{"formula": "cubic TiPdNiIn", "sg": "F-43m", "xc": "HSE06 hybrid DFT", "mean atomic volume [Å³ per atom]": 15}
{"formula": "tetragonal CaRuGa2", "sg": "P4/mmm", "xc": "SOGGA11", "mean atomic volume [Å³ per atom]": 19}